Calculated properties

Crystal	Space group	Case	Method	Remark	Isotropic ⁷³Ge hyperfine constant [MHz]	Anisotropic ⁷³Ge hyperfine coupling constant b (A∥ = a + 2b) [MHz]
diamond-cubic germanium	-	Bi-vacancy complex (Bi_Ge–V_Ge), at the measured lattice, charge -2, spin 1/2, about Cs symmetry, nucleus: Ge with 3 Ge at 2.47 to 2.52 Å, with the most spin, mean of 2 alike	HSE06 hybrid DFT	probably depends on the cell's size; sensitive to the k-mesh; the isotropic part lacks core polarization	-137	-7.19
rutile GeO2	P42/mnm	Hg on Ge's site, charge -1, spin 1/2, about D2h symmetry, nucleus: Ge with 6 O at 1.86 to 1.91 Å, 5.77 Å from the atom with the most spin, mean of 2 alike	r2SCAN on HSE06 geometries	the isotropic part lacks core polarization	0.67	-0.03
zinc blende GeSi	F-43m, No. 216	Co-on-Si substitution (Co_Si), an ordered alloy, charge 0, spin 1/2, about C3v symmetry, nucleus: Ge with 4 Si at 2.39 to 2.40 Å, 6.05 Å from the atom with the most spin, mean of 3 alike	PBEsol on HSE06 geometries	another electronic state than HSE06's; may be spin-contaminated; the isotropic part lacks core polarization	-7.10	-1.10